SnGe$_5$S$_3$Se$_3$, nanosheet
functional: DFT-PBE
remark: doubtful: the k-points may have missed a band edge, or a crossing of bands
calculated E$_g$: 1.46 eV

C49 TiSi$_2$, neutral vacancy on the Si sublattice (8-fold site), 30-atom host supercell
functional: revTPSS
DOS near E$_F$ (about ±0.4 eV): 0.330 states/eV per atom

corundum (Al$_2$O$_3$), (0001) surface plane, thickness t = 8.7 Å
functional: DFT-PBE
calculated smallest direct gap: 4.897 eV
expt.: bulk Al2O3 (α (sapphire), R-3c): band gap 8.8 eV

NiAs-type CrTe (P63/mmc), (11-20) surface, 4.1 Å film
functional: DFT-PBEsol
DOS near E$_F$ (about ±0.4 eV): 0.657 states/eV per atom
DOS spin polarization near E$_F$: 91.11 %
largest on-site spin moment: 4.164 Bohr magnetons

ordered Sn$_{0.25}$Si$_{0.75}$C (P$\bar{4}$3m)
functional: DFT-PBE
crystallographic density D$_x$: 4.409 g cm⁻³
average nearest-neighbour interatomic distance: 1.953 Å
a-axis length: 4.555 Å
average distance from Si to its 4 nearest neighbors: 1.929 Å
average distance from Sn to its 4 nearest neighbors: 2.117 Å

GaAlNP (P3m1)
functional: RPBE
remark: doubtful: it includes the strain energy of another functional's geometry
E$_{form}$: -0.39 eV atom⁻¹

diamond (C), (111) surface plane, H-terminated 16.5 Å slab
functional: LAK
VBM depth below vacuum: 3.53 eV

CoNiGeSi (P21/m), (001) surface, 17.5 Å film
functional: PET-OMat-S (machine-learned potential)
specific surface energy: 1.51 J/m2

alpha-AgF$_2$ (Pbca), nanosheet, 2-layer
functional: rev-vdW-DF2
DOS near E$_F$ (about ±0.2 eV): 0.595 states/eV per atom

tiemannite (HgSe)
functional: PET-MAD-S 1.6 (machine-learned potential)
longitudinal wave velocity of the polycrystalline aggregate: 2.840 km/s
transverse acoustic velocity v$_T$ in polycrystalline form: 1.273 km/s
elastic-constant Debye temperature T$_D$: 137.9 K
expt.: Debye temperature 153 K (sphalerite, 0 K)

(1 0 0)-oriented ordered In0.25Ga0.25Al0.5N surface (I-4), 11.4-Å-thick slab
functional: DFT-PBEsol
VBM depth below vacuum: 4.78 eV

VF$_3$ (R$\bar{3}$c)
functional: DFT (LDA)
DOS near E$_F$ (about ±0.4 eV): 0.667 states/eV per atom
DOS spin polarization near E$_F$: 99.97 %
largest on-site spin moment: 1.521 Bohr magnetons

(11$\bar{2}$0)-oriented SrCdF$_4$ surface (R$\bar{3}$m), thickness t = 5.9 Å
functional: PET-MAD-S 1.6 (machine-learned potential)
specific surface energy: 0.65 J/m2

(11$\bar{2}$0)-oriented L11 CuNi surface, thickness t = 7.4 Å
functional: EAM (force field)
specific surface energy: 2.78 J/m2

rubidium iron chloride RbFeCl3 (P6_3/mmc), (10-10) slab, 12.2-Å-thick slab
functional: DFT (LDA)
DOS near E$_F$ (about ±0.2 eV): 0.895 states/eV per atom
DOS spin polarization near E$_F$: -100 %
largest on-site spin moment: 3.363 Bohr magnetons

NbP (P6$_3$/mmc)
functional: RPBE
DOS near E$_F$ (about ±0.4 eV): 0.444 states/eV per atom

1T-TiSe$_2$, S-on-Se substitution, sublattice concentration 1/18
functional: DFT (LDA)
DOS near E$_F$ (about ±0.4 eV): 0.334 states/eV per atom

ordered W$_{0.75}$Mo$_{0.25}$Se$_2$ (Imm2), In-on-W substitution (site 2 of 2), sublattice concentration 1/6
functional: HSEsol
calculated electronic gap between occupied and empty levels: 0.147 eV
largest on-site spin moment: 0.430 Bohr magnetons

PtO$_2$ (P6$_3$mc), nanosheet, 3-layer
functional: DFT (LDA)
remark: doubtful
conduction band minimum below the vacuum level: 5.93 eV

ZnGeCl6 (C2)
functional: r2SCAN+D3(BJ)
E$_{form}$: -1.12 eV atom⁻¹

(010)-oriented CoNiCuSn surface (P2$_1$/m), thickness t = 4.3 Å
functional: DFT-PBE
specific surface energy: 1.10 J/m2

Ti$_2$N$_2$ClBr (R3m), neutral N antisite on the Cl site, 24-atom host supercell
functional: DFT-HSE06
calculated largest energy gap near the Fermi level: 1.416 eV
calculated electronic gap between occupied and empty levels: 0.652 eV

(11$\bar{2}$0)-oriented HfTaC$_2$ surface (R$\bar{3}$m), thickness t = 4.8 Å
functional: SevenNet-0 (machine-learned potential)
specific surface energy: 3.15 J/m2

(100)-oriented TiWO$_4$ surface (I$\bar{4}$m2), thickness t = 3.9 Å
functional: r2SCAN+SOC
remark: doubtful: it includes the strain energy of another functional's geometry
specific surface energy: 0.89 J/m2

Sn$_3$PtSe$_8$ (C2/m)
functional: DFT (LDA)
remark: doubtful: it includes the strain energy of another functional's geometry
E$_{form}$: -0.36 eV atom⁻¹

rhombohedral ZnIn$_2$S$_4$, Sn-on-In substitution (6-fold site), x_Sn = 25%
functional: PBE+D3(BJ)
calculated electronic gap between occupied and empty levels: 0.000 eV

BiTeI (P3m1), nanosheet, 3-layer
functional: LDA (VWN)
calculated smallest direct gap: 0.915 eV
expt.: bulk BiTeI (P-3m1): band gap 0.38 eV

LiO4I (I41/a)
functional: MACE-MPA-0+D3(BJ) (machine-learned potential)
remark: doubtful: it relaxed to a cell whose proportions differ from the given one's by over 8%
E$_{form}$: -0.93 eV atom⁻¹

(0001)-oriented corundum-type Ti$_2$O$_3$ surface, thickness t = 7.0 Å
functional: PET-OMat-S (machine-learned potential)
specific surface energy: 1.23 J/m2

ZrMo$_2$ (I4$_1$/amd), neutral Zr antisite on the Mo site, -0.8% biaxial (001) strain, 24-atom supercell, Zr-rich conditions
functional: PET-OMAD-S (machine-learned potential)
energy of formation: 0.56 eV

(010)-oriented VTaNbC$_3$ surface (Imm2), thickness t = 4.4 Å
functional: PET-MAD-S 1.6 (machine-learned potential)
specific surface energy: 1.77 J/m2

(110)-oriented MnNiAl$_2$ surface (P4/mmm), thickness t = 7.8 Å
functional: DFT (LDA)
net magnetic moment μ: 0.61 μ_B/atom